First-principles data

Calculations on Li7AgO4 (space group P-43m) with MACE-MPA-0 (machine-learned potential) yield a largest normal-mode wavenumber at the simulation cell's Brillouin-zone center of 580.3 1/cm.

With HSE06, we obtain for CrB4 (space group Immm) (biaxial ε∥ = +0.8%, (001) plane) a DOS within ~0.2 eV of EF of 0.073 states/eV per atom, a total energy per atom referenced to zero strain of 2.035 meV atom⁻¹ and an average in-plane stress (tensile positive) of 5.455 GPa.